Calculated properties

With HSE06, we obtain for monoclinic BaV3O8 in P21/m a Young's modulus calculated with HSE06 of 81 GPa, a shear modulus (HSE06) of 31 GPa and a B0 of 66 GPa.
Calculations on TaSiO4 in P1 with r2SCAN yield a mass density of 5.28 g/cm^3, a formation energy ΔEcp relative to the most competing phases of 117 meV/atom and an atomisation energy per atom of 6.85 eV atom⁻¹.
Calculations on rhombohedral NaCa3RuO6 in R-3c with r2SCAN yield a maximal altermagnetic spin-splitting energy of 0.09 eV and an E(lowest non-altermagnetic order) − E(lowest altermagnetic order) of 13.1 meV per magnetic atom.
Calculations on monoclinic LuGa3O6 in P21/c with r2SCAN yield a calculated VBM–CBM gap of 3.20 eV.